With PBEsol on r²SCAN geometries, we obtain for an Sb atom occupying an Ru site in amorphous Ru46W28N26 (mean over sites) (remark: not checked against measurements; a learned potential made the glass; some hops end in hardly any well; only 1 site gave a value; sites were chosen for an easy hop of the host's atom) a ΔE‡ for the hop into a neighboring Ru vacancy of 0.06 eV and a vacancy-mechanism activation energy referenced to Ru self-diffusion, ΔE_m − E_b with E_b positive for attraction of -1.67 eV.